Simulation summary

Formula & Case & Method & a-axis lattice thermal conductivity of a single 100 nm grain [W m-1 K-1] & b-axis κ$_{ph}$ within one 100 nm crystallite [W m-1 K-1] & Lattice thermal conductivity along the c axis within a single 100 nm grain [W m-1 K-1] \\
\hline
alpha-magnesium orthogermanate & absolute temperature 600 K & DFT-r2SCAN & 2.2 & 3.9 & 3.9 \\